Within r²SCAN+rVV10, the reaction SiH3(nBu) → SiH2(nBu)* + H* (SiH3(nBu) = butylsilane) on bare TiN(100) (1.16 nm² cell) is found to have a q_Bader of the reacting Ti atom at the transition state of 1.82 e, a q_Bader of the reacting Si atom at the transition state of 1.71 e and a q_Bader of the reacting H atom at the transition state of -0.49 e.